Calculated properties

reduced-density amorphous InGaZnO4 (ρ = 5.24 g cm⁻³), Ga atom (bonded to 4 O at 1.81 to 1.88 Å) (the 2nd highest in coupling of 4 such), defect-free, quenched sample 3
functional: r2SCAN meta-GGA
remark: such values missed their lab check; a learned potential made the glass
⁷¹Ga NMR quadrupolar coupling parameter C_Q: -8.9 MHz
η (EFG): 0.65